W$_2$RuIrO$_8$ in Cmm2, orthorhombic; revTPSS (remark: doubtful); density of states within about 0.4 eV of the Fermi level 0.330 states/eV per atom
FeRu in R$\bar{3}$m, rhombohedral; LDA (remark: not the ground state); density of states within about 0.4 eV of the Fermi level 1.407 states/eV per atom; largest spin moment on one atom 0.000 μB